Calculations on double perovskite Sr2NiMoO6 (space group I4/m) with r2SCAN+U yield a magnetic moment of 0.00 μB/atom.
Calculations on H1 Rb1 (space group Pm-3m) (face: (1 1 1)) with r2SCAN+rVV10 yield a surface energy of the lowest termination of (111) of 0.32 J/m².
As measured, Se1 Tl2 (phase not stated) has a cohesive energy of 2.37 eV per atom (heats of formation). As measured, Se1 Tl2 (tetragonal, P4/n) has a density of 9.05 g/cm³. Calculations on Se1 Tl2 (space group P6_3/mmc) with r2SCAN+rVV10 yield a density of 8.46 g/cm³, an energy above competing phases of 17 meV/atom, a cohesive energy of 2.88 eV/atom and a states at Fermi level of 0.04 per eV per atom.
With r2SCAN+D4, we obtain for O14 V2 W3 (space group R-3m) a volume of 13.9 Å³/atom.
With r2SCAN, we obtain for As2 S1 Sr4 (space group I-42d) a magnetic moment of 0.00 μB/atom.
Calculations on K1 Nb8 O14(110) surface (space group Pbam) with the study of adsorption in HSE06+D4 (starting from r2SCAN's structures) yield an adsorption energy of CO by HSE06+D4 of -1.00 eV.
With r2SCANh, we obtain for Bi12 In19 Ir1 O48 (space group P-1) a calculated band gap of 2.32 eV.
With r2SCAN, we obtain for a single copper impurity atom in C4 Hf1 Nb1 Sc1 Ta1 (space group P2/m) a heat of solution of Cu of 2.68 eV, a heat of solution of Cu at saturation of 2.68 eV, a change of volume by one atom of Cu of 9.2 Å³ and an excess of the heat at saturation over that from the element of 0.00 eV.
With r2SCAN, we obtain for YZnAsO (space group P4/nmm) a density of 5.91 g/cm³, an energy above competing phases of -24 meV/atom and a cohesive energy of 4.85 eV/atom.
With r2SCAN, we obtain for Cu1 K1 S4 Sc2 (space group Cmcm) a density of 3.30 g/cm³, an energy above competing phases of 8 meV/atom and a cohesive energy of 4.84 eV/atom.
Calculations on Os1 Ru2 W1 (space group Pmmn) with RPBE yield an adsorption energy of N less that of O by RPBE of -0.09 eV.
With r2SCAN+rVV10, we obtain for Ba7 Bi2 Te4(010) surface (space group P1) a surface energy of 0.54 J/m2.